GW (G₀W₀@PBE) gives Al2SeS [P-6m2] a theoretical energy band gap of 2.2 eV. Measurements on BaTiO3 (P4mm) find a band gap of 3.2 eV (undoped). HSE06 predicts that tetragonal BTO (uniaxial strain ∥ [001]: -3%) has a theoretical energy band gap of 3.2 eV. PBE predicts that InAlAsN [Pmm2] (+1.5% biaxial strain in the (001) plane) has a theoretical energy band gap of 0.0 eV. PBE0@PBE predicts that Cd2SSe [P3m1] (ordered P3m1 structure with 12% unlike-atom pairs) has a theoretical energy band gap of 2.2 eV. As measured, CdS (zincblende, F-43m) at ambient pressure has a band gap of 2.4 eV (300 K, direct). GW (G₀W₀@PBE) predicts that zinc blende cadmium sulphide (under 4 GPa pressure) has a theoretical energy band gap of 2.1 eV. GW (G₀W₀@PBE) gives GaAlSb2 [P3m1] a theoretical energy band gap of 0.7 eV. B3PW91 gives CuAlAs2P2 [C2] a theoretical energy band gap of 2.0 eV. PBEsol predicts that the scandium gallium oxide ScGaO3 [R3c] has a theoretical energy band gap of 3.9 eV. B3LYP gives BiSb3Se3Te3 [R3m] a theoretical energy band gap of 0.9 eV. PBE predicts that K4BiSbO5 [Amm2] has a theoretical energy band gap of 0.0 eV. In the lab, ZnO (F-43m) shows a band gap of 3.27 eV (zinc blende). PW91 predicts that zinc blende ZnO has a theoretical energy band gap of 0.7 eV. PBE gives the magnesium cadmium zinc oxide MgCdZn4O6 [Cm] a theoretical energy band gap of 0.8 eV. HSE06@PBE gives a 2D sheet of tin diselenide (SnSe2) (both in-plane lattice constants changed by -1.2%) a theoretical energy band gap of 1.4 eV. As measured, unstrained FeSe2 (orthorhombic, Pnnm) has a band gap of 1.0 eV. GW (G₀W₀@PBE) gives marcasite-type FeSe2 [Pnnm] (-1.2% uniaxial strain along [010]) (remark: doubtful) a theoretical energy band gap of 0.6 eV. LDA predicts that the gallium aluminum nitride Ga3Al5N8 [P3m1] (ordered P3m1 structure with 12% unlike-atom pairs) has a theoretical energy band gap of 2.8 eV. PBE predicts that ScInN2 [R-3m] (+2% biaxial strain in the (0001) plane, other dimensions held) has a theoretical energy band gap of 1.1 eV.